Crystal & Space group & Case & Theory & Remark & Result \\
\hline
GaInSeTe & P3m1, trigonal & 2D sheet, 2-layer slab & PBE+D3(BJ) & doubtful & conduction band minimum below the vacuum level 4.28 eV \\
Al5PAs4 & P1 & - & hybrid DFT (HSE06) & - & calculated maximum gap around the Fermi energy 2.113 eV; calculated gap between the highest occupied and lowest unoccupied levels 2.113 eV \\